Compound	System	Method	Mean separation of the defect's carbon atom from 4 neighbouring aluminum atoms [angstrom]
wurtzite AlN	substitutional S on the N site paired with substitutional C on the N site (S_N–C_N), q = 0, point group Cs	HSE06 at r2SCAN's lattice	1.894